{"formula": "NbSnS2Se2", "sg": "P-3m1", "case": "neutral S-on-Se antisite, 24-atom cell", "xc": "HSE06+D3(BJ)", "density of states within about 0.4 eV of the Fermi energy [states/eV per atom]": 0.253}
{"formula": "BaCaY₄O₈", "sg": "F-43m", "xc": "r²SCAN", "hole effective mass (harmonic mean over directions) [m0]": 1.810, "Hill shear modulus [GPa]": 39.70, "VRH-averaged elastic modulus E [GPa]": 106.8, "energy of mixing ΔE_mix (reference states: BaY₂O₄ and CaY₂O₄, both in space group Fd-3m) [meV per atom]": 10.83, "Poisson's ratio (Hill)": 0.345, "longitudinal sound velocity v_l (polycrystalline) [km/s]": 5.986}
{"formula": "Pd₂SnSe₃", "sg": "P-3m1", "case": "(0001) facet, t_film = 10.0 Å", "xc": "r²SCAN", "density of states within about 0.2 eV of the Fermi energy [states/eV per atom]": 0.606}
{"formula": "W2MoVSe8", "sg": "Pmm2", "case": "neutral W vacancy (site 1 of 2), 24-atom cell", "xc": "rVV10", "density of states within about 0.4 eV of the Fermi energy [states/eV per atom]": 0.672}
{"formula": "Al₂GaB₃N₆", "sg": "P31m", "case": "(10-10) facet, t_film = 12.8 Å", "xc": "GGA-PBEsol", "surface energy per unit area [J/m2]": 0.92}
{"formula": "VB3", "sg": "C2/m", "case": "(001) surface, 5.5 Å film", "xc": "GGA-PBEsol", "surface energy per unit area [J/m2]": 3.24}
{"formula": "TiCrIr₆", "sg": "P4/mmm", "xc": "r²SCAN", "density of states within about 0.4 eV of the Fermi energy [states/eV per atom]": 0.743, "spin polarization near E_F [%]": 26.68, "max. atomic spin moment m_s [μ_B]": 2.188}
{"formula": "Nb3WV2C6", "sg": "Pm", "case": "Mo substituting for Nb (site 3 of 3), 1 in 6", "xc": "HSE", "remark": "doubtful: the cell isn't fully relaxed", "density of states within about 0.4 eV of the Fermi energy [states/eV per atom]": 0.286}
{"formula": "LaPt₂Zn₂", "sg": "I4/mmm", "case": "(1 0 0) facet, t_film = 6.0 Å", "xc": "HISS", "remark": "doubtful: it includes the strain energy of another functional's geometry", "surface energy per unit area [J/m2]": 1.24}
{"formula": "NaLi₂AsO₄", "sg": "Pmn2₁", "xc": "AK13", "computed max. energy gap near E_F [eV]": 6.235, "computed E_LUMO − E_HOMO [eV]": 6.235}
{"formula": "LaVNiP₂", "sg": "I-4m2", "xc": "r2SCAN+rVV10", "density of states within about 0.2 eV of the Fermi energy [states/eV per atom]": 0.327, "spin polarization near E_F [%]": 60.09, "max. atomic spin moment m_s [μ_B]": 1.513}
{"formula": "CaMg₂Cu₄", "sg": "I4/mmm", "case": "(1 0 0) facet, t_film = 9.9 Å", "xc": "HSE", "computed E_g [eV]": 0.00}